[DD-PBE0 on HSE06 geometries] monoclinic ZrO2 (P2_1/c, No. 14), Nb-for-Zr substitution next to interstitial O, charge -2, spin 1/2, about C1 symmetry, nucleus: Zr with 7 O at 2.05 to 2.38 Å, 3.42 Å from the atom with the most spin (remark: hardly checked against measurements for such a metal; the isotropic part lacks core polarization): ⁹¹Zr dipolar hyperfine term T (A∥ = a_iso + 2T) = 0.45 MHz
[HSE] ordered Hf0.5Zr0.5O2 (Pc, No. 7), C-for-O substitution next to a Si-for-Hf substitution, polar orthorhombic phase, Hf and Zr in alternate (001) planes, charge +1, spin 1/2, on the O site with 2 Hf and 1 Zr at a mean 2.11 Å, about C1 symmetry, nucleus: Zr with 7 O at 2.02 to 2.87 Å and 1 C at 2.45 Å, 2.45 Å from the atom with the most spin (remark: the isotropic part lacks core polarization): ⁹¹Zr dipolar hyperfine term T (A∥ = a_iso + 2T) = 0.78 MHz
[r2SCAN on HSE06 geometries] wurtzite AlN (P6_3mc, No. 186), Zr-for-Al substitution, charge -1, spin 1, about C3v symmetry, nucleus: Zr with 5 N at 2.14 to 2.66 Å, part of the defect and with the most spin (remark: hardly checked against measurements for such a metal; the orbital term is left out, and may be large; the isotropic part lacks core polarization; in a test radical the isotropic part was over 25% off the all-electron value): ⁹¹Zr dipolar hyperfine term T (A∥ = a_iso + 2T) = -5.76 MHz